r²SCAN on HSE06 geometries run on rutile stannic oxide, Zn–Nb defect pair (Zn_{Sn}–Nb_{Sn}), charge +1, spin 1, about C1 symmetry, nucleus: Sn with 6 O at 2.01 to 2.17 Å, 2.17 Å from the atom with the most spin, mean of 2 alike (remark: the isotropic part lacks core polarization) finished: isotropic ¹¹⁹Sn hyperfine coupling constant A_iso = 77.8 MHz, anisotropic ¹¹⁹Sn hyperfine coupling constant b (A∥ = a + 2b) = 2.92 MHz